First-principles data

| Compound | Case | Theory | Remark | Result |
|---|---|---|---|---|
| a-InGaZnO₄ obtained at a quenching rate of 270 K ps⁻¹ | O atom (neighbours Zn at 2.00 Å (which has 4 O), In at 2.04 Å (5 O), Ga at 2.04 Å (5 O), In at 2.33 Å (5 O); 2.92 Å from the defect) at an O vacancy (charge 0; the missing O was bonded to 2 In and 2 Zn; nearest metals Zn at 1.7 Å, In at 1.9 Å, In at 2.1 Å, Zn at 2.6 Å and Zn at 3.2 Å), 1 eV broadening, energy scale calibrated to ZnO's measured peak | r2SCAN with a full core hole | such values missed their lab check; a learned potential made the glass | O K-edge absorption onset at a cross section of 0.25 Mb 530.94 eV; centre of gravity of the oxygen K-edge X-ray absorption spectrum over 528–548 eV 538.85 eV; location of the 1st of 4 maxima in the O K-edge absorption cross-section 533.9 eV; energy of the 2nd of 4 maxima in the oxygen K-edge X-ray absorption spectrum 535.3 eV; energy of the 3rd of 4 peaks in the O K-edge XAS spectrum 540.6 eV; O K-edge XANES peak energy (peak 4 of 4) 545.8 eV |
| amorphous In-Ga-Zn oxide (In:Ga:Zn = 4:2:3) | O atom (neighbours Zn at 1.89 Å (which has 4 O), Zn at 2.02 Å (4 O), In at 2.04 Å (5 O), Zn at 2.14 Å (4 O)), defect-free, quenched sample 4, 1 eV broadening, energy scale calibrated to ZnO's measured peak | r2SCAN with a full core hole | such values missed their lab check; a learned potential made the glass | O K-edge absorption onset at a cross section of 0.25 Mb 531.71 eV; centre of gravity of the oxygen K-edge X-ray absorption spectrum over 528–548 eV 538.75 eV; location of the 1st of 3 maxima in the O K-edge absorption cross-section 533.9 eV; energy of the 2nd of 3 maxima in the oxygen K-edge X-ray absorption spectrum 535.3 eV; energy of the 3rd of 3 peaks in the O K-edge XAS spectrum 543.7 eV |
| amorphous 1:1:2 indium-gallium-zinc oxide | O atom (neighbours Ga at 1.83 Å (which has 4 O), Zn at 1.92 Å (4 O), Zn at 1.95 Å (4 O)), defect-free, quenched sample 4, 1 eV broadening, energy scale calibrated to ZnO's measured peak | LAK with a full core hole on r2SCAN geometries | such values missed their lab check; a learned potential made the glass | O K-edge absorption onset at a cross section of 0.25 Mb 532.09 eV; centre of gravity of the oxygen K-edge X-ray absorption spectrum over 528–548 eV 538.38 eV; O K-edge absorption peak energy (single peak) 535.0 eV |
| amorphous 2:1:2 indium-gallium-zinc oxide | O atom (neighbours Zn at 1.89 Å (which has 4 O), Zn at 2.00 Å (4 O), In at 2.06 Å (6 O), Zn at 2.22 Å (5 O)), defect-free, quenched sample 4, rearranged to a lower form, 1 eV broadening, energy scale calibrated to ZnO's measured peak | LAK with a full core hole on r2SCAN geometries | such values missed their lab check; a learned potential made the glass | O K-edge absorption onset at a cross section of 0.25 Mb 531.70 eV; centre of gravity of the oxygen K-edge X-ray absorption spectrum over 528–548 eV 538.37 eV; location of the 1st of 2 maxima in the O K-edge absorption cross-section 534.5 eV; energy of the 2nd of 2 maxima in the oxygen K-edge X-ray absorption spectrum 540.3 eV |
| amorphous 1:2:1 indium-gallium-zinc oxide | O atom (neighbours Ga at 1.81 Å (which has 4 O), Ga at 1.82 Å (4 O), Zn at 1.98 Å (4 O)), defect-free, quenched sample 4, 1 eV broadening, energy scale calibrated to ZnO's measured peak | LAK with a full core hole on r2SCAN geometries | such values missed their lab check; a learned potential made the glass | O K-edge absorption onset at a cross section of 0.25 Mb 532.75 eV; centre of gravity of the oxygen K-edge X-ray absorption spectrum over 528–548 eV 538.79 eV; O K-edge absorption peak energy (single peak) 537.0 eV |
| amorphous 5:1:6 indium-gallium-zinc oxide | O atom (neighbours Ga at 1.87 Å (which has 4 O), Zn at 2.06 Å (4 O), In at 2.16 Å (6 O), In at 2.26 Å (5 O)), defect-free, quenched sample 2, 1 eV broadening, energy scale calibrated to ZnO's measured peak | r2SCAN with half a core hole | such values missed their lab check; a learned potential made the glass | O K-edge absorption onset at a cross section of 0.25 Mb 532.01 eV; centre of gravity of the oxygen K-edge X-ray absorption spectrum over 528–548 eV 539.06 eV; location of the 1st of 3 maxima in the O K-edge absorption cross-section 534.5 eV; energy of the 2nd of 3 maxima in the oxygen K-edge X-ray absorption spectrum 536.2 eV; energy of the 3rd of 3 peaks in the O K-edge XAS spectrum 539.0 eV |
| amorphous 2:2:1 indium-gallium-zinc oxide | O atom (neighbours In at 2.07 Å (which has 5 O), In at 2.09 Å (6 O), In at 2.12 Å (6 O)), defect-free, quenched sample 2, 1 eV broadening, energy scale calibrated to ZnO's measured peak | r2SCAN with half a core hole | such values missed their lab check; a learned potential made the glass | O K-edge absorption onset at a cross section of 0.25 Mb 530.97 eV; centre of gravity of the oxygen K-edge X-ray absorption spectrum over 528–548 eV 538.39 eV; location of the 1st of 3 maxima in the O K-edge absorption cross-section 533.2 eV; energy of the 2nd of 3 maxima in the oxygen K-edge X-ray absorption spectrum 539.8 eV; energy of the 3rd of 3 peaks in the O K-edge XAS spectrum 546.1 eV |
| amorphous In-Ga-Zn oxide (In:Ga:Zn = 4:1:1) | O atom (neighbours Zn at 2.01 Å (which has 4 O), In at 2.16 Å (6 O), In at 2.17 Å (7 O), In at 2.44 Å (6 O)), defect-free, quenched sample 4, 1 eV broadening, energy scale calibrated to ZnO's measured peak | LAK with a full core hole on r2SCAN geometries | such values missed their lab check; a learned potential made the glass | O K-edge absorption onset at a cross section of 0.25 Mb 531.35 eV; centre of gravity of the oxygen K-edge X-ray absorption spectrum over 528–548 eV 538.43 eV; location of the 1st of 3 maxima in the O K-edge absorption cross-section 533.2 eV; energy of the 2nd of 3 maxima in the oxygen K-edge X-ray absorption spectrum 539.5 eV; energy of the 3rd of 3 peaks in the O K-edge XAS spectrum 544.9 eV |
| amorphous 1:3:6 indium-gallium-zinc oxide | O atom (neighbours Ga at 1.91 Å (which has 4 O), Zn at 1.93 Å (4 O), Zn at 2.01 Å (4 O), Zn at 2.11 Å (4 O)), defect-free, quenched sample 4, 1 eV broadening, energy scale calibrated to ZnO's measured peak | r2SCAN with a full core hole | such values missed their lab check; a learned potential made the glass | O K-edge absorption onset at a cross section of 0.25 Mb 532.39 eV; centre of gravity of the oxygen K-edge X-ray absorption spectrum over 528–548 eV 538.82 eV; location of the 1st of 2 maxima in the O K-edge absorption cross-section 534.5 eV; energy of the 2nd of 2 maxima in the oxygen K-edge X-ray absorption spectrum 538.8 eV |
| amorphous 1:3:2 indium-gallium-zinc oxide | O atom (neighbours Ga at 1.82 Å (which has 4 O), Ga at 1.84 Å (4 O), Zn at 2.25 Å (5 O), Zn at 2.41 Å (5 O)), defect-free, quenched sample 2, 1 eV broadening, energy scale calibrated to ZnO's measured peak | r2SCAN with a full core hole | such values missed their lab check; a learned potential made the glass | O K-edge absorption onset at a cross section of 0.25 Mb 532.62 eV; centre of gravity of the oxygen K-edge X-ray absorption spectrum over 528–548 eV 538.57 eV; location of the 1st of 3 maxima in the O K-edge absorption cross-section 535.6 eV; energy of the 2nd of 3 maxima in the oxygen K-edge X-ray absorption spectrum 538.0 eV; energy of the 3rd of 3 peaks in the O K-edge XAS spectrum 546.9 eV |
| amorphous indium gallium oxide with an atomic In:Ga ratio of 3:1 | O atom (neighbours Ga at 1.92 Å (which has 4 O), In at 2.07 Å (5 O), In at 2.24 Å (6 O)), defect-free, quenched sample 3, 1 eV broadening, energy scale calibrated to ZnO's measured peak | LAK with a full core hole on r2SCAN geometries | such values missed their lab check; a learned potential made the glass | O K-edge absorption onset at a cross section of 0.25 Mb 531.59 eV; centre of gravity of the oxygen K-edge X-ray absorption spectrum over 528–548 eV 537.92 eV; location of the 1st of 3 maxima in the O K-edge absorption cross-section 533.3 eV; energy of the 2nd of 3 maxima in the oxygen K-edge X-ray absorption spectrum 535.2 eV; energy of the 3rd of 3 peaks in the O K-edge XAS spectrum 537.5 eV |
| amorphous indium zinc oxide with an atomic In:Zn ratio of 1:1 | hydroxyl's O at interstitial H (charge +1) | r2SCAN with a full core hole | such values missed their lab check; a learned potential made the glass; some sites aren't minima in HSE06; most sites include a lasting rearrangement of the glass | average oxygen K-edge X-ray absorption threshold of 15 sites, taken where the cross section reaches 0.25 Mb with 1 eV broadening and calibration against the measured peak of ZnO 533.19 eV; 15-site minimum of the O K-shell photoabsorption threshold E_th (0.25 Mb crossing, 1 eV smearing, calibrated to the experimental ZnO peak position) 532.30 eV; maximum O K-edge absorption onset over 15 sites (cross-section threshold 0.25 Mb, 1 eV broadening, calibrated to the measured ZnO peak) 533.90 eV; standard deviation (1σ) of the O K-edge absorption onset over 15 sites 0.46 eV; onset energy of oxygen K-shell absorption (0.25 Mb crossing, 1 eV spectral broadening, calibrated with the measured ZnO peak, average of the 5 atoms with bonds to 2 In and 1 Zn) 533.05 eV; mean O K-edge NEXAFS onset of the 4 sites having 3 In as bonded neighbours (threshold of 0.25 Mb, spectra broadened by 1 eV and calibrated to the experimental peak of ZnO) 532.92 eV |
| amorphous In-Ga-Zn oxide (In:Ga:Zn = 5:1:3) | O atom (neighbours Zn at 1.98 Å (which has 5 O), Zn at 2.06 Å (4 O), In at 2.13 Å (5 O), In at 2.17 Å (6 O)), defect-free, quenched sample 1, 1 eV broadening, energy scale calibrated to ZnO's measured peak | LAK with a full core hole on r2SCAN geometries | such values missed their lab check; a learned potential made the glass | O K-edge absorption onset at a cross section of 0.25 Mb 531.89 eV; centre of gravity of the oxygen K-edge X-ray absorption spectrum over 528–548 eV 538.24 eV; location of the 1st of 3 maxima in the O K-edge absorption cross-section 533.6 eV; energy of the 2nd of 3 maxima in the oxygen K-edge X-ray absorption spectrum 536.8 eV; energy of the 3rd of 3 peaks in the O K-edge XAS spectrum 540.8 eV |
| amorphous 2:1:1 indium-gallium-zinc oxide | random O atom, defect-free | r2SCAN with a full core hole | such values missed their lab check; a learned potential made the glass | average oxygen K-edge X-ray absorption threshold of 32 sites, taken where the cross section reaches 0.25 Mb with 1 eV broadening and calibration against the measured peak of ZnO 531.70 eV; 32-site minimum of the O K-shell photoabsorption threshold E_th (0.25 Mb crossing, 1 eV smearing, calibrated to the experimental ZnO peak position) 530.88 eV; maximum O K-edge absorption onset over 32 sites (cross-section threshold 0.25 Mb, 1 eV broadening, calibrated to the measured ZnO peak) 532.62 eV; standard deviation (1σ) of the O K-edge absorption onset over 32 sites 0.43 eV; onset energy of oxygen K-shell absorption (0.25 Mb crossing, 1 eV spectral broadening, calibrated with the measured ZnO peak, average of the 4 atoms with bonds to 2 In and 1 Ga) 531.74 eV; photon energy at which the O K-edge absorption cross-section rises to 0.25 Mb (mean of the 4 sites where the absorber is bonded to 2 In, 1 Ga and 1 Zn, 1 eV broadening, calibrated on the experimental ZnO peak) 531.90 eV |
| amorphous 3:1:1 indium-gallium-zinc oxide | O atom (neighbours Zn at 1.92 Å (which has 4 O), Zn at 1.97 Å (5 O), Zn at 1.98 Å (5 O), In at 2.13 Å (6 O)), defect-free, quenched sample 3, rearranged to a lower form, 1 eV broadening, energy scale calibrated to ZnO's measured peak | r2SCAN with half a core hole | such values missed their lab check; a learned potential made the glass | O K-edge absorption onset at a cross section of 0.25 Mb 532.25 eV; centre of gravity of the oxygen K-edge X-ray absorption spectrum over 528–548 eV 538.89 eV; location of the 1st of 2 maxima in the O K-edge absorption cross-section 535.4 eV; energy of the 2nd of 2 maxima in the oxygen K-edge X-ray absorption spectrum 539.2 eV |
| amorphous 3:1:2 indium-gallium-zinc oxide | O atom (neighbours Ga at 1.85 Å (which has 4 O), Zn at 2.04 Å (4 O), In at 2.19 Å (6 O)), defect-free, quenched sample 1, 1 eV broadening, energy scale calibrated to ZnO's measured peak | r2SCAN with half a core hole | such values missed their lab check; a learned potential made the glass | O K-edge absorption onset at a cross section of 0.25 Mb 531.71 eV; centre of gravity of the oxygen K-edge X-ray absorption spectrum over 528–548 eV 538.46 eV; location of the 1st of 2 maxima in the O K-edge absorption cross-section 534.7 eV; energy of the 2nd of 2 maxima in the oxygen K-edge X-ray absorption spectrum 538.2 eV |
| amorphous Ga2O3 | O atom (neighbours Ga at 1.76 Å (which has 4 O), Ga at 1.80 Å (4 O)), defect-free, quenched sample 3, 1 eV broadening, energy scale calibrated to ZnO's measured peak | LAK with a full core hole on r2SCAN geometries | such values missed their lab check; a learned potential made the glass | O K-edge absorption onset at a cross section of 0.25 Mb 532.12 eV; centre of gravity of the oxygen K-edge X-ray absorption spectrum over 528–548 eV 538.78 eV; location of the 1st of 4 maxima in the O K-edge absorption cross-section 534.5 eV; energy of the 2nd of 4 maxima in the oxygen K-edge X-ray absorption spectrum 539.5 eV; energy of the 3rd of 4 peaks in the O K-edge XAS spectrum 544.2 eV; O K-edge XANES peak energy (peak 4 of 4) 547.3 eV |
| amorphous 1:1:4 indium-gallium-zinc oxide | O atom (neighbours Zn at 2.05 Å (which has 4 O), In at 2.06 Å (5 O), In at 2.12 Å (6 O), In at 2.16 Å (6 O)), defect-free, quenched sample 4, 1 eV broadening, energy scale calibrated to ZnO's measured peak | r2SCAN with a full core hole | such values missed their lab check; a learned potential made the glass | O K-edge absorption onset at a cross section of 0.25 Mb 532.11 eV; centre of gravity of the oxygen K-edge X-ray absorption spectrum over 528–548 eV 538.62 eV; location of the 1st of 3 maxima in the O K-edge absorption cross-section 533.8 eV; energy of the 2nd of 3 maxima in the oxygen K-edge X-ray absorption spectrum 537.5 eV; energy of the 3rd of 3 peaks in the O K-edge XAS spectrum 541.8 eV |
| amorphous form of In₂O₃ | O atom (neighbours In at 2.10 Å (which has 5 O), In at 2.10 Å (5 O), In at 2.10 Å (5 O); 3.16 Å from the defect) at an O vacancy (charge +2; the missing O was bonded to 3 In; nearest metals In at 2.1 Å, In at 2.1 Å, In at 2.3 Å, In at 3.5 Å and In at 3.6 Å), 1 eV broadening, energy scale calibrated to ZnO's measured peak | r2SCAN with half a core hole | such values missed their lab check; a learned potential made the glass; includes a lasting rearrangement of the glass | O K-edge absorption onset at a cross section of 0.25 Mb 531.20 eV; centre of gravity of the oxygen K-edge X-ray absorption spectrum over 528–548 eV 538.11 eV; location of the 1st of 2 maxima in the O K-edge absorption cross-section 533.1 eV; energy of the 2nd of 2 maxima in the oxygen K-edge X-ray absorption spectrum 538.1 eV |
| amorphous 10:1:1 indium-gallium-zinc oxide | O atom (neighbours In at 2.11 Å (which has 6 O), In at 2.12 Å (6 O), In at 2.14 Å (5 O), In at 2.32 Å (6 O); 3.54 Å from the defect) at an O vacancy (charge +2; the missing O was bonded to 3 In; nearest metals In at 1.9 Å, In at 2.2 Å, In at 2.6 Å, In at 3.5 Å and In at 3.7 Å), 1 eV broadening, energy scale calibrated to ZnO's measured peak | LAK with a full core hole on r2SCAN geometries | such values missed their lab check; a learned potential made the glass; the structure isn't a minimum in HSE06; includes a lasting rearrangement of the glass | O K-edge absorption onset at a cross section of 0.25 Mb 531.73 eV; centre of gravity of the oxygen K-edge X-ray absorption spectrum over 528–548 eV 538.42 eV; location of the 1st of 2 maxima in the O K-edge absorption cross-section 533.7 eV; energy of the 2nd of 2 maxima in the oxygen K-edge X-ray absorption spectrum 538.7 eV |